Computed values

Q: What does HSE06 give for gold substituting for germanium in zinc-blende Ge0.5Si0.5 (modeled as ordered, charge state q = +1) (remark: rough, as its electronic state depends on the k-points; rough, as an atom is too loosely held to be harmonic; the force constants are rough)?
A: The on-site force constant of Au (softest direction) is 7.6 eV/Å², the on-site force constant of Au (intermediate direction) is 7.6 eV/Å² and the on-site force constant of Au (stiffest direction) is 12.7 eV/Å².

Task: estimate the r²SCAN result for gold substituting for gallium in hexagonal gallium nitride (in the q = -2 charge state).
Answer: on-site force constant of Au (softest direction) 3.5 eV/Å², on-site force constant of Au (intermediate direction) 4.1 eV/Å² and on-site force constant of Au (stiffest direction) 12.7 eV/Å²